Calculated properties

formula; symmetry; case; theory; remark; result
Y₂Rh₃Ge; R-3m; -; GGA-PBEsol; not checked against measurements; "product ρλ of resistivity and mean free path (constant mean free path, along a) 19.8 ×10⁻¹⁶ Ω m²; product ρλ of resistivity and mean free path (constant mean free path, along c) 7.67 ×10⁻¹⁶ Ω m²; product ρλ of resistivity and mean free path (constant mean free path, averaged over directions) 13.0 ×10⁻¹⁶ Ω m²"
KAu₄In₂; I4/mcm; after r2SCAN structural relaxation; GGA-PBEsol; -; "product ρλ of resistivity and mean free path (constant mean free path, along a) 28.4 ×10⁻¹⁶ Ω m²; product ρλ of resistivity and mean free path (constant mean free path, along c) 10.5 ×10⁻¹⁶ Ω m²; product ρλ of resistivity and mean free path (constant mean free path, from the conductivity's mean over directions) 18.2 ×10⁻¹⁶ Ω m²"
YMgZn; P-62m; after r2SCAN structural relaxation; GGA-PBEsol; -; "product ρλ of resistivity and mean free path (constant mean free path, along a) 30.4 ×10⁻¹⁶ Ω m²; product ρλ of resistivity and mean free path (constant mean free path, along c) 9.15 ×10⁻¹⁶ Ω m²; product ρλ of resistivity and mean free path (constant mean free path, from the conductivity's mean over directions) 17.1 ×10⁻¹⁶ Ω m²"
CdMo₆S₈; R-3; after r2SCAN structural relaxation; HSE; -; "product ρλ of resistivity and mean free path (constant mean free path, along a) 34.0 ×10⁻¹⁶ Ω m²; product ρλ of resistivity and mean free path (constant mean free path, along c) 31.2 ×10⁻¹⁶ Ω m²; product ρλ of resistivity and mean free path (constant mean free path, from the conductivity's mean over directions) 33.0 ×10⁻¹⁶ Ω m²"
TlBi2; P6/mmm; r2SCAN structure; r2SCAN + spin-orbit coupling; "without dispersion, so weakly bound layers or chains may lie too far apart; the lattice has imaginary phonons at 295 K in one or more functionals"; "product ρλ of resistivity and mean free path (constant mean free path, along a) 14.5 ×10⁻¹⁶ Ω m²; product ρλ of resistivity and mean free path (constant mean free path, along c) 10.7 ×10⁻¹⁶ Ω m²; product ρλ of resistivity and mean free path (constant mean free path, from the conductivity's mean over directions) 13.0 ×10⁻¹⁶ Ω m²"
NbRhP; Pnma; r2SCAN-relaxed structure, b < a < c; HSE; -; "product ρλ of resistivity and mean free path (constant mean free path, along a) 19.3 ×10⁻¹⁶ Ω m²; product ρλ of resistivity and mean free path (constant mean free path, along b) 14.3 ×10⁻¹⁶ Ω m²; product ρλ of resistivity and mean free path (constant mean free path, along c) 20.1 ×10⁻¹⁶ Ω m²; product ρλ of resistivity and mean free path (constant mean free path, from the conductivity's mean over directions) 17.5 ×10⁻¹⁶ Ω m²"
LuRu; Pm-3m; -; GGA-PBEsol; not checked against measurements; product ρλ of resistivity and mean free path (constant mean free path) 6.54 ×10⁻¹⁶ Ω m²
L21 MgNi₂Sn; -; after r2SCAN structural relaxation; r2SCAN + spin-orbit coupling; -; product ρλ of resistivity and mean free path (constant mean free path) 8.24 ×10⁻¹⁶ Ω m²
SrAl₂H₂; P-3m1; after r2SCAN structural relaxation; HSE; its Fermi surface is small, so slight doping could change this greatly; "product ρλ of resistivity and mean free path (constant mean free path, along a) 210 ×10⁻¹⁶ Ω m²; product ρλ of resistivity and mean free path (constant mean free path, along c) 282 ×10⁻¹⁶ Ω m²; product ρλ of resistivity and mean free path (constant mean free path, from the conductivity's mean over directions) 230 ×10⁻¹⁶ Ω m²"
Hf₂S; P6₃/mmc; after r2SCAN structural relaxation; r²SCAN; -; "product ρλ of resistivity and mean free path (constant mean free path, along a) 23.9 ×10⁻¹⁶ Ω m²; product ρλ of resistivity and mean free path (constant mean free path, along c) 26.5 ×10⁻¹⁶ Ω m²; product ρλ of resistivity and mean free path (constant mean free path, from the conductivity's mean over directions) 24.7 ×10⁻¹⁶ Ω m²"
Ta₂Si; I4/mcm; -; HSE; not checked against measurements; "product ρλ of resistivity and mean free path (constant mean free path, along a) 18.1 ×10⁻¹⁶ Ω m²; product ρλ of resistivity and mean free path (constant mean free path, along c) 14.0 ×10⁻¹⁶ Ω m²; product ρλ of resistivity and mean free path (constant mean free path, averaged over directions) 16.5 ×10⁻¹⁶ Ω m²"
NiRhP; P-62m; after r2SCAN structural relaxation; LAK; -; "product ρλ of resistivity and mean free path (constant mean free path, along a) 18.7 ×10⁻¹⁶ Ω m²; product ρλ of resistivity and mean free path (constant mean free path, along c) 19.1 ×10⁻¹⁶ Ω m²; product ρλ of resistivity and mean free path (constant mean free path, from the conductivity's mean over directions) 18.9 ×10⁻¹⁶ Ω m²"
Mo₂OsB₂; Pnnm; r²SCAN meta-GGA geometry, axes labelled b, a, c from longest to shortest; r2SCAN + spin-orbit coupling; -; "product ρλ of resistivity and mean free path (constant mean free path, along a) 21.5 ×10⁻¹⁶ Ω m²; product ρλ of resistivity and mean free path (constant mean free path, along b) 15.8 ×10⁻¹⁶ Ω m²; product ρλ of resistivity and mean free path (constant mean free path, along c) 9.89 ×10⁻¹⁶ Ω m²; product ρλ of resistivity and mean free path (constant mean free path, from the conductivity's mean over directions) 14.2 ×10⁻¹⁶ Ω m²"
Chevrel phase LiMo₆S₈; -; after r2SCAN structural relaxation; LAK; -; "product ρλ of resistivity and mean free path (constant mean free path, along a) 37.1 ×10⁻¹⁶ Ω m²; product ρλ of resistivity and mean free path (constant mean free path, along c) 27.3 ×10⁻¹⁶ Ω m²; product ρλ of resistivity and mean free path (constant mean free path, from the conductivity's mean over directions) 33.1 ×10⁻¹⁶ Ω m²"
NbPtSi; Pnma; r2SCAN-relaxed structure, b < a < c; r²SCAN; -; "product ρλ of resistivity and mean free path (constant mean free path, along a) 25.2 ×10⁻¹⁶ Ω m²; product ρλ of resistivity and mean free path (constant mean free path, along b) 18.2 ×10⁻¹⁶ Ω m²; product ρλ of resistivity and mean free path (constant mean free path, along c) 17.7 ×10⁻¹⁶ Ω m²; product ρλ of resistivity and mean free path (constant mean free path, from the conductivity's mean over directions) 19.8 ×10⁻¹⁶ Ω m²"
Li₂RhGa; F-43m; after r2SCAN structural relaxation; r2SCAN + spin-orbit coupling; -; product ρλ of resistivity and mean free path (constant mean free path) 9.60 ×10⁻¹⁶ Ω m²